BHN(CH3)2 adsorbed on Mo(111) was studied in rev-vdW-DF2, where its shortest bond from adsorbate B to surface Mo equals 2.33 Å, its shortest bond from adsorbate H to surface Mo equals 1.86 Å, its shortest bond from adsorbate N to surface Mo equals 2.25 Å, its B-H bond length within the adsorbate equals 1.33 Å, its B-N bond length within the adsorbate equals 1.54 Å and its longest N-C bond length within the adsorbate equals 1.48 Å.